PET-OMAD-S (machine-learned potential) gives In2GaBP4 (#25) a highest Gamma-point phonon wavenumber of the calculated cell of 627.5 1/cm.
DFT (LDA) predicts that RbCuZnSe2 (Cmme) has a highest Gamma-point phonon wavenumber of the calculated cell of 322.9 1/cm.
DFT (PBEsol) predicts that ordered Ba0.25Sr0.75O2 (#44) has a highest Gamma-point phonon wavenumber of the calculated cell of 914.8 1/cm.
hybrid DFT (HSE06) predicts that CsAgZnSe2 (#119) has a highest Gamma-point phonon wavenumber of the calculated cell of 175.7 1/cm.
PET-OMat-S (machine-learned potential) gives TiCoNi (#74) a highest Gamma-point phonon wavenumber of the calculated cell of 395.9 1/cm.
r2SCAN+D3(BJ) gives MgZn2Cl6 (#12) a highest Gamma-point phonon wavenumber of the calculated cell of 338.7 1/cm.
DFT (r2SCAN) gives ordered Sc0.75In0.25N (#215) a highest Gamma-point phonon wavenumber of the calculated cell of 623.7 1/cm and a formation energy referenced to the F-43m phases of InN and ScN of -2.700 meV atom⁻¹.
hybrid DFT (HSE06) gives Cd2HgZnTe2SeS (#25) a highest Gamma-point phonon wavenumber of the calculated cell of 255.4 1/cm and a formation energy referenced to the Pmm2 phases of Cd2HgZnSe3S and Cd2HgZnTe3S of 14.48 meV atom⁻¹.
hybrid DFT (HSE06) gives Zr2Ti2Pd3PtSi4 (#42) a highest Gamma-point phonon wavenumber of the calculated cell of 349.2 1/cm and a formation energy referenced to the P-4m2 phases of ZrTiPt2Si2 and ZrTiPd2Si2 of 0.760 meV atom⁻¹.
SG4 predicts that BeCdSeTe (#25) has a highest Gamma-point phonon wavenumber of the calculated cell of 468.8 1/cm and a formation energy referenced to the P-4m2 phases of Be2SeTe and Cd2SeTe of 61.09 meV atom⁻¹.
DFT (PBEsol) predicts that La2STeH2 (#164) has a highest Gamma-point phonon wavenumber of the calculated cell of 1033 1/cm.
hybrid DFT (HSE06) predicts that MgHgGe2P4 (I-4) has a highest Gamma-point phonon wavenumber of the calculated cell of 393.7 1/cm.
DFT (r2SCAN) predicts that Tl2ZrCl4IBr (#8) has a highest Gamma-point phonon wavenumber of the calculated cell of 307.3 1/cm and a formation energy referenced to the C2/m phases of Tl2ZrCl4Br2 and Tl2ZrCl4I2 of 2.549 meV atom⁻¹.
hybrid DFT (HSE06) predicts that CsRb5Au2C8N8 (P1) has a highest Gamma-point phonon wavenumber of the calculated cell of 2191 1/cm.
DFT (r2SCAN) predicts that nickel monoxide (#166) (-2.25% axial strain along [11-20] at fixed cross-section) has a highest Gamma-point phonon wavenumber of the calculated cell of 534.7 1/cm, a largest on-site spin moment of 1.583 μ_B, a total energy per atom referenced to zero strain of 5.171 meV atom⁻¹ and a σ_uniaxial (tensile > 0) of -8.338 GPa. Experimentally, unstrained NiO (rhombohedral, R-3m) has an ordered moment of 2 μB (for Ni, neutron diffraction).
DFT (PBEsol) gives lanthanum(III) oxide (#132) a highest Gamma-point phonon wavenumber of the calculated cell of 542.0 1/cm.
HSE06+D3 predicts that TaNbO2I4 (Cm) has a highest Gamma-point phonon wavenumber of the calculated cell of 398.4 1/cm.
DFT (r2SCAN) gives Co2P2SeS (#4) a highest Gamma-point phonon wavenumber of the calculated cell of 455.4 1/cm and a formation energy referenced to the P213 phases of CoPSe and CoPS of 14.70 meV atom⁻¹.
AM05 predicts that CaZnTe2 (#162) has a highest Gamma-point phonon wavenumber of the calculated cell of 238.2 1/cm.
DFT (PBEsol) predicts that TaVPt2Al2 (#115) has a highest Gamma-point phonon wavenumber of the calculated cell of 340.5 1/cm and a formation energy referenced to the F-43m phases of TaPtAl and VPtAl of 13.78 meV atom⁻¹.
PET-OMat-S (machine-learned potential) predicts that MgAu2S4 (#88) has a highest Gamma-point phonon wavenumber of the calculated cell of 357.4 1/cm.
MACE-MPA-0 (machine-learned potential) gives Au2TlBiCl6 (#148) a highest Gamma-point phonon wavenumber of the calculated cell of 256.3 1/cm.
hybrid DFT (HSE06) predicts that NiPd3In8 (#221) has a highest Gamma-point phonon wavenumber of the calculated cell of 176.5 1/cm and a formation energy referenced to the Fm-3m phases of PdIn2 and NiIn2 of 2.389 meV atom⁻¹.
hybrid DFT (HSE06) gives Mg4CoNiO6 (#12) a highest Gamma-point phonon wavenumber of the calculated cell of 645.8 1/cm, a largest on-site spin moment of 2.688 μ_B and a formation energy referenced to the P-3m1 phases of Mg2NiO3 and Mg2CoO3 of 1.766 meV atom⁻¹.